Simulation summary

Crystal, Space group, Case, Functional, Remark, Typical nearest-neighbour Nb–Nb separation [angstrom], Typical nearest-neighbor distance from Nb to Si [angstrom], Typical nearest-neighbour Si–Si separation [angstrom]
NbSi2, #180, "site-exchange disorder, long-range order parameter 0.50, where 1 is ordered and 0 random", DFT (PBEsol), the lattice partly rebuilt itself on relaxing; not fully relaxed, 2.93, 2.57, 2.47